First-principles data

compound & functional & result \\
\hline
β-Al0.25Ga1.75O3/β-Al1.25In0.5Ga0.25O3 on β-Al1.25In0.5Ga0.25O3(010) & a dielectric-dependent hybrid + SOC & CBO (β-Al$_{1.25}$In$_{0.5}$Ga$_{0.25}$O$_{3}$ − β-Al$_{0.25}$Ga$_{1.75}$O$_{3}$) 0.205 eV; theoretical band gap of β-Al$_{0.25}$Ga$_{1.75}$O$_{3}$ 5.20 eV; theoretical band gap of β-Al$_{1.25}$In$_{0.5}$Ga$_{0.25}$O$_{3}$ 5.59 eV \\
In$_{0.125}$Al$_{0.75}$Ga$_{0.125}$N/AlN on a (0001) GaN substrate & HSE06 + SOC & CBO (AlN − In$_{0.125}$Al$_{0.75}$Ga$_{0.125}$N) 0.900 eV; theoretical band gap of In$_{0.125}$Al$_{0.75}$Ga$_{0.125}$N 4.08 eV; theoretical band gap of AlN 5.08 eV \\